Simulation summary

monoclinic HfO2 [P21/c], vacancy of O next to a vacancy of O, in its lowest form at each charge by DD-r2SCAN (remark: the pair may not be bound; not checked against measurements) → relaxation volume in charge state +4 with the Fermi level at the valence band maximum 4.5 Å³, Ω_rel for q = +4 with EF at the conduction-band minimum 9.5 Å³, rate of change of the formation energy with equibiaxial tensile strain in (001), charge +4, Fermi level at the top of the valence band 32 meV/%, dE^f/dε under [100] uniaxial tension, charge state +4, EF = EV 83 meV/%
an O vacancy near the interface of amorphous HfO2 on amorphous In2O3, 0.5 Å into the amorphous In2O3 from interface 2, at a site bonded to 1 Hf + 2 In by HSE06 (remark: one site in one model) → net spin magnetic moment in charge state +1 1 Bohr magnetons, shortest In···In separation across the vacancy, charge state +1 3.35 Å, largest atomic Hirshfeld spin population, on In, charge state +1 0.46 Bohr magnetons
Sr5Sn3 [I4/mcm], r2SCAN structure by PBEsol (remark: the structure isn't fully relaxed) → vF (Fermi-surface average) 1.87 ×10⁵ m/s
Si, interstitial Zr, charge +1, spin 3/2, about Td symmetry, nucleus: Zr with 10 Si at 2.52 to 2.81 Å, part of the defect and with the most spin by r2SCAN on HSE06 geometries → atomic spin population (Voronoi partitioning) 0.830 electrons
clean (0001) surface of ruthenium, tetrakis(dimethylamido)hafnium adsorbed on a full inhibitor layer of butanal (bound by butanal → C4H7O* + ½ H2; 3.8 per nm²), 1.57 nm² slab cell, gas phase at 10 Pa by transition-state theory on rev-vdW-DF2//r2SCAN+rVV10 (remark: not checked against measurements; with estimated vibrations) → log10(equilibrium coverage) of the molecularly adsorbed species at 250 °C, as a fraction of sites and with reactions neglected -10.0
the reaction SiI* → I* + Si* on Mo(321) by r2SCAN+rVV10//rev-vdW-DF2 (remark: the same calculation in rev-vdW-DF2 missed its lab check; the saddle is mainly another motion than the bond's breaking) → energy barrier for the surface reaction from the adsorbed initial state 0.10 eV
GaN:O (P6_3mc, N_O = 9.2×10²⁰ cm⁻³, substitutional on 2.08% of the N sublattice), regularly spaced neutral dopants, constrained to the pristine r2SCAN cell, no SO coupling by HSE06 on r2SCAN geometries (remark: this method missed its lab check) → calculated Δ(EC − EV) of the pristine host with the same density n of jellium-compensated electrons -0.102 eV, shift of the absorption edge to higher energy in the dopant-free host with the same number of extra electrons in jellium 1.250 eV, Drude effective mass of the pure host with as many conduction electrons on a homogeneous positive background 0.399 m_0, unscreened Drude plasma energy with the dopants replaced by jellium at the same free-electron density 1.78 eV
gas-phase dissociation IrMeF2⁺ → IrMeF⁺ (rearranged) + F by ωB97M-V//ωB97X-D3(BJ) (remark: not checked against measurements) → dissociation energy (T = 0 K) 3.38 eV
freestanding ZrO2 membrane with (101) faces and 8 cation layers, derived from the polar oIII polymorph (Pca2_1), polar axis: c, cell area: 37 Å², positive face: N replaces O, negative face: H⁺ added, 1 of each per cell by one-shot HSE06 on r2SCAN+rVV10 orbitals and geometries (remark: not checked against measurements) → E_surf (mean of both faces, relative to the crystal and free NH3 and H2O at 0 K) 1.78 J/m2, formation energy relative to bulk monoclinic P21/c and gas-phase NH3 and H2O at 0 K 576.5 meV per cation, polymorph energy of the bulk from which the slab was cut, measured from the monoclinic (P21/c) bulk 62.4 meV per cation, energy change ΔE on adding charges to the faces of the bare film by uptake of NH3 and loss of H2O (per pair, negative when favoured) -0.015 eV
the gas-phase dissociative ionization e⁻ + NEtMe2 → CH3N(CH2)CH2CH3 + H⁺ + 2 e⁻, parent molecule: ethyldimethylamine by B2GP-PLYP-D3(BJ)//ωB97X-D3(BJ) (remark: this method's mean absolute error is over its lab check's limit) → thermochemical onset at 0 K 17.38 eV
MoO adsorbed on Mo/N-terminated β-Mo2N(001) by rev-vdW-DF2 → shortest bond from adsorbate Mo to surface Mo 2.59 Å, d_min(O–Mo), adsorbate O to surface Mo 2.02 Å, intra-adsorbate Mo–O bond length 1.83 Å
Ga-Zn-O in the amorphous phase (Ga:Zn at. ratio 5:1), Ga atom (bonded to 4 O; 3.57 Å from the defect) at interstitial H (charge -1; as H on metal; nearest metals Ga at 1.6 Å, Ga at 2.1 Å, Ga at 3.0 Å, Ga at 3.1 Å and Zn at 3.3 Å) by HSE06 on r2SCAN geometries (remark: such values missed their lab check; a learned potential made the glass; usually not the lowest form at this charge; includes a lasting rearrangement of the glass) → ⁷¹Ga quadrupolar coupling constant C_Q 15.6 MHz